Calculated properties

PET-OMAD-S+D3(BJ) (machine-learned potential) gives ordered Hg0.25Zn0.75Te (space group I-42m, no. 121) an elastic constant C44 of 27.40 GPa, a Poisson's ratio (Voigt–Reuss–Hill average) of 0.333, a longitudinal wave velocity of the polycrystalline aggregate of 3.408 km s⁻¹, a polycrystalline transverse sound velocity of 1.705 km s⁻¹ and a Debye temperature derived from elastic moduli of 186.6 K.

MACE-MPA-0 (machine-learned potential) gives Ta3ZrW2C3 (space group P3m1, no. 156) (remark: doubtful: the cell is unstable against strain in DFT) an elastic constant C44 of 57.83 GPa, a Poisson's ratio (Voigt–Reuss–Hill average) of 0.342, a longitudinal wave velocity of the polycrystalline aggregate of 5.144 km s⁻¹, a polycrystalline transverse sound velocity of 2.524 km s⁻¹ and a Debye temperature derived from elastic moduli of 352.6 K.

PET-OMat-S (machine-learned potential) gives SrPt2O6 (space group P-31m) an elastic constant C44 of 35.13 GPa, a Poisson's ratio (Voigt–Reuss–Hill average) of 0.331, a longitudinal wave velocity of the polycrystalline aggregate of 4.316 km s⁻¹, a polycrystalline transverse sound velocity of 2.170 km s⁻¹ and a Debye temperature derived from elastic moduli of 296.3 K.

GFN1-xTB (tight binding) gives Al2GaP2As (space group I4mm, no. 107) an elastic constant C44 of 24.55 GPa, a Poisson's ratio (Voigt–Reuss–Hill average) of 0.321, a longitudinal wave velocity of the polycrystalline aggregate of 5.590 km s⁻¹, a polycrystalline transverse sound velocity of 2.871 km s⁻¹ and a Debye temperature derived from elastic moduli of 369.1 K.

PET-OMat-S (machine-learned potential) gives Ba2GeTe3 (space group P-3m1, no. 164) (lattice parameters set to Ba2SnTe3 values) an elastic constant C44 of 22.05 GPa, a Poisson's ratio (Voigt–Reuss–Hill average) of 0.234, a longitudinal wave velocity of the polycrystalline aggregate of 3.072 km s⁻¹, a polycrystalline transverse sound velocity of 1.811 km s⁻¹ and a Debye temperature derived from elastic moduli of 173.7 K.

PBEsol+D3 predicts that CsNa2Bi (space group Fm-3m, no. 225) (lattice parameters set to CsNa2Sb values) has an elastic constant C44 of 11.43 GPa, a Poisson's ratio (Voigt–Reuss–Hill average) of 0.243, a longitudinal wave velocity of the polycrystalline aggregate of 2.756 km s⁻¹, a polycrystalline transverse sound velocity of 1.605 km s⁻¹ and a Debye temperature derived from elastic moduli of 168.7 K.

PET-MAD-S 1.6 (machine-learned potential) gives NaGaTe2 (space group I4/mcm, no. 140) an elastic constant C44 of 12.00 GPa and a Poisson's ratio (Voigt–Reuss–Hill average) of 0.312.

PET-MAD-S 1.6 (machine-learned potential) predicts that AgScSe2 (space group P3m1) has an elastic constant C44 of 5.99 GPa, a Poisson's ratio (Voigt–Reuss–Hill average) of 0.394, a longitudinal wave velocity of the polycrystalline aggregate of 3.860 km s⁻¹, a polycrystalline transverse sound velocity of 1.616 km s⁻¹ and a Debye temperature derived from elastic moduli of 189.0 K.